Computed values

| compound | space group | functional | result |
|---|---|---|---|
| V3AsN | Cmcm | r2SCAN | density 6.62 g/cm³; energy above competing phases 61 meV/atom; cohesive energy 5.19 eV/atom; states at Fermi level 0.60 per eV per atom |
| RbLuZnTe₃ | Cmcm | r2SCAN+rVV10 | volume 32.9 Å³/atom |